Computed values

[r2SCAN meta-GGA] Ni at the symmetric Σ9 (114)[1-10] tilt GB in W (bcc), solute coverage 1.17 atoms/nm² (remark: this method missed its lab check): segregation energy from its most stable site in bulk W (negative if bound) (most stable site) = -1.69 eV